DFT results

When electrons in BaWTeO5F2 (P21/c) is calculated with HSE06 + SOC, the Seebeck coefficient at 300 K and a carrier concentration of 1e+18 cm⁻³ is -678 μV/K, the Seebeck coefficient at 300 K and a carrier concentration of 1e+19 cm⁻³ is -479 μV/K, the Seebeck coefficient at 300 K and a carrier concentration of 1e+20 cm⁻³ is -281 μV/K and the Seebeck coefficient at 300 K and a carrier concentration of 1e+21 cm⁻³ is -78 μV/K.
When free carriers (electrons) in LiOH·H2O (C2/m) is calculated with HSE06 + SOC, the highest power factor normalised by the relaxation time at 300 K is 3.1 ×10¹⁰ W/(m K² s), the highest power factor normalised by the relaxation time at 600 K is 8.7 ×10¹⁰ W/(m K² s) and the highest power factor normalised by the relaxation time at 900 K is 16 ×10¹⁰ W/(m K² s).